DFT results

SbSe4V, sheet | PBE (remark: not the ground state; doubtful) | mean NN distance: 2.569 angstrom
rhombohedral AlGaO3 (R3c), +1% biaxial strain in the (11-20) plane | PBEsol (remark: without LO-TO splitting) | highest phonon wavenumber at q = 0 (without LO–TO splitting): 692 cm⁻¹